Simulation summary

Mo2ZrN (P4/nmm) was studied in r2SCAN, where its root mean square Fermi velocity equals 4.31 10⁵ m/s, its unscreened plasma frequency along a equals 4.70 eV, its ħω_p,b equals 4.70 eV and its unscreened plasma frequency along c equals 2.74 eV. Within r2SCAN, Mn2Co (I4/mmm) is found to have a calculated electronic band gap of 0.00 eV.